{"compound": "tetragonal NaLa2CuGa2Ta2O12", "space_group": "P4_2/n, tetragonal", "method": "r2SCAN", "lattice mismatch strain on Si(001) (best symmetry-preserving match) [%]": 0.0, "MCIA on the silicon (001) substrate for mismatch up to 2% [Å²]": 59, "ε_misfit for the best simple lattice match to Si(001) without symmetry breaking [%]": 0.0, "strain ε at the optimal simple lattice match with Si(001) [%]": 0.0}
{"compound": "tetragonal BeGa2SiAs4", "space_group": "I-42m, tetragonal", "method": "r2SCAN", "lattice mismatch strain on Si(001) (best symmetry-preserving match) [%]": 1.0, "MCIA on the silicon (001) substrate for mismatch up to 2% [Å²]": 30, "ε_misfit for the best simple lattice match to Si(001) without symmetry breaking [%]": 1.0, "strain ε at the optimal simple lattice match with Si(001) [%]": 1.0}
{"compound": "BeZn2P2", "space_group": "I-42d", "method": "r2SCAN", "lattice mismatch strain on Si(001) (best symmetry-preserving match) [%]": 2.0, "ε_misfit for the best simple lattice match to Si(001) without symmetry breaking [%]": 2.0, "strain ε at the optimal simple lattice match with Si(001) [%]": 2.0}
{"compound": "tetragonal Ge2SiAs4", "space_group": "I-4, tetragonal", "method": "r2SCAN", "lattice mismatch strain on Si(001) (best symmetry-preserving match) [%]": 0.6, "MCIA on the silicon (001) substrate for mismatch up to 2% [Å²]": 30, "ε_misfit for the best simple lattice match to Si(001) without symmetry breaking [%]": 0.6, "strain ε at the optimal simple lattice match with Si(001) [%]": 0.6}